DFT results

| formula | space group | system | functional | remark | result |
|---|---|---|---|---|---|
| PuBr3-type NdBr$_3$ | - | two-dimensional (2D) nanosheet, 1-layer slab | rVV10 | - | harmonic mean of the directional hole effective masses 1.283 m_e; highest spin magnetic moment among all atomic sites 3.044 μB |
| 2H-SnS$_2$ | - | two-dimensional (2D) nanosheet, 5-layer | PBEsol+D3(BJ) | - | harmonic mean of the directional hole effective masses 2.656 m_e |
| tetragonal ZnAlGaSiAs$_4$ | I$\bar{4}$ | - | HSE06 | - | harmonic mean of the directional hole effective masses 0.234 m_e; shear modulus (VRH average) 46.46 GPa; Young's modulus E in the Hill approximation 115.4 GPa; mixing energy relative to ZnGa$_2$SiAs$_4$ and ZnAl$_2$SiAs$_4$ in the I$\bar{4}$2m structure 0.908 meV per atom; Poisson's ratio ν$_H$ in the Hill approximation 0.242; aggregate compressional wave velocity V$_P$ 5.476 km/s |
| Sn2S3Se | Cm | - | PBEsol+D3 | doubtful | harmonic mean of the directional hole effective masses 0.578 m_e |
| trigonal Cs$_2$Br$_2$ClF$_3$ | P3m1 | - | r²SCAN | doubtful | harmonic mean of the directional hole effective masses 7.229 m_e |
| rhombohedral ordered Cd$_{0.25}$Zn$_{0.75}$Se$_{0.75}$Te$_{0.25}$ | R3m | - | PBEsol | - | harmonic mean of the directional hole effective masses 0.197 m_e; shear modulus (VRH average) 23.26 GPa; Young's modulus E in the Hill approximation 61.49 GPa; C11 95.12 GPa; C12 43.98 GPa; C13 35.56 GPa |
| cubic Be$_3$HgS$_4$ | P$\bar{4}$3m | - | r²SCAN+rVV10 | - | harmonic mean of the directional hole effective masses 0.538 m_e |
| monoclinic AgGaP$_2$S$_6$ | C2 | - | rVV10 | - | harmonic mean of the directional hole effective masses 0.839 m_e; shear modulus (VRH average) 16.03 GPa; Young's modulus E in the Hill approximation 41.52 GPa; Poisson's ratio ν$_H$ in the Hill approximation 0.295 |
| rhombohedral BSe | R3m | - | r²SCAN+D3(BJ) | - | harmonic mean of the directional hole effective masses 0.609 m_e |
| Cd4TeS2Se | Cm | - | r²SCAN | - | harmonic mean of the directional hole effective masses 0.322 m_e; mixing energy relative to Cd$_4$S$_3$Se and Cd$_4$Te$_3$Se in the Cm structure 21.82 meV per atom |
| fluorite-type MgF$_2$ | - | - | LDA | - | harmonic mean of the directional hole effective masses 1.955 m_e |
| orthorhombic ordered PbS$_{0.4}$Se$_{0.2}$Te$_{0.4}$ | Imm2 | - | revTPSS | - | harmonic mean of the directional hole effective masses 0.135 m_e |
| monoclinic AlYO$_3$ | C2/m | - | r²SCAN | - | harmonic mean of the directional hole effective masses 3.039 m_e |
| GaAlNSb | Cc | - | LDA (VWN) | doubtful | harmonic mean of the directional hole effective masses 1.533 m_e |
| Cs2CuMnI5Cl | Fmm2 | - | r²SCAN+rVV10 | doubtful | harmonic mean of the directional hole effective masses 0.589 m_e; highest spin magnetic moment among all atomic sites 4.227 μB |
| monoclinic ScAlO$_3$ | P2$_1$/m | - | r²SCAN | doubtful | harmonic mean of the directional hole effective masses 2.259 m_e |